Computed values

compound  space group  case  method  remark  result
α-quartz silica  P3221  hydrogen interstitial defect adjacent to a hydrogen interstitial defect, total spin moment of 1 μB in the -1 charge state and 0 μB in the -2 charge state  r2SCAN meta-GGA  one charge is never the lowest (negative U); the pair isn't bound at some charges; such values missed their lab check  energy released on relaxing charge state -1 from the equilibrium geometry of charge state -2 to its own 2.20 eV; energy released on relaxing charge state -2 from the equilibrium geometry of charge state -1 to its own 2.39 eV
monoclinic hafnium oxide  P21/c  substitutional niobium on the hafnium site adjacent to an oxygen vacancy defect, O sublattice position coordinated by 4 Hf atoms, mean separation 2.20 Å, total spin magnetization 2 μB (charge state -1), 1 μB (charge state -2)  HISS  such values missed their lab check  energy released on relaxing charge state -1 from the equilibrium geometry of charge state -2 to its own 0.91 eV; Huang–Rhys factor S for relaxation in charge state -1 from the geometry of charge state -2 25; ħω_eff, charge state q = -1, along the -1/-2 configuration coordinate 29 meV; energy released on relaxing charge state -2 from the equilibrium geometry of charge state -1 to its own 0.79 eV; Huang–Rhys factor S for relaxation in charge state -2 from the geometry of charge state -1 21; ħω_eff, charge state q = -2, along the -1/-2 configuration coordinate 29 meV
diamond cubic silicon  Fd-3m  substitutional rhodium, total spin moment of 0 μB in the +1 charge state and 1 μB in the 0 charge state  HSE06 hybrid DFT  such values missed their lab check  energy released on relaxing charge state +1 from the equilibrium geometry of charge state 0 to its own 0.18 eV; Huang–Rhys factor S for relaxation in charge state +1 from the geometry of charge state 0 11; ħω_eff, charge state q = +1, along the +1/0 configuration coordinate 16 meV; energy released on relaxing charge state 0 from the equilibrium geometry of charge state +1 to its own 0.17 eV; Huang–Rhys factor S for relaxation in charge state 0 from the geometry of charge state +1 11; ħω_eff, charge state q = 0, along the +1/0 configuration coordinate 16 meV
HfZrO4  Pc  Mg on Hf's site, net spin 1 μB at charge -1 and 0 μB at charge -2  r2SCAN meta-GGA  one charge is never the lowest (negative U); from an extrapolated curve; such values missed their lab check  energy released on relaxing charge state -1 from the equilibrium geometry of charge state -2 to its own 0.82 eV; Huang–Rhys factor S for relaxation in charge state -1 from the geometry of charge state -2 21
beta-silicon nitride  -  substitutional zinc on the silicon site, total spin moment of 1 μB in the +1 charge state and 2 μB in the 0 charge state  DD-r2SCAN  the spin is unsure; a lower electronic state was found; from an extrapolated curve; such values missed their lab check  energy released on relaxing charge state +1 from the equilibrium geometry of charge state 0 to its own 1.31 eV
alpha-alumina  -  cobalt interstitial defect, total spin moment of 0 μB in the -1 charge state and 1 μB in the -2 charge state  DD-r2SCAN  a lower electronic state was found; from an extrapolated curve; such values missed their lab check  energy released on relaxing charge state -2 from the equilibrium geometry of charge state -1 to its own 3.30 eV
IGZO (InGaZnO4)  P2/m  oxygen vacancy defect, cations ordered, O site, first shell of 3 In + 1 Zn with mean distance 2.12 Å, m_tot = 0 μB at q = +2 and 1 μB at q = +1, metastable (not lowest-energy) state at q = +2  r2SCAN meta-GGA  one charge is never the lowest (negative U); from an extrapolated curve; such values missed their lab check  energy released on relaxing charge state +1 from the equilibrium geometry of charge state +2 to its own 0.72 eV; Huang–Rhys factor S for relaxation in charge state +1 from the geometry of charge state +2 38
wurtzite gallium nitride  P63mc  gallium vacancy defect, total spin moment of 3 μB in the 0 charge state and 2 μB in the -1 charge state  HSE06 hybrid DFT  the spin is unsure; such values missed their lab check  energy released on relaxing charge state 0 from the equilibrium geometry of charge state -1 to its own 0.47 eV; Huang–Rhys factor S for relaxation in charge state 0 from the geometry of charge state -1 14; ħω_eff, charge state q = 0, along the 0/-1 configuration coordinate 27 meV; energy released on relaxing charge state -1 from the equilibrium geometry of charge state 0 to its own 0.56 eV; Huang–Rhys factor S for relaxation in charge state -1 from the geometry of charge state 0 13; ħω_eff, charge state q = -1, along the 0/-1 configuration coordinate 37 meV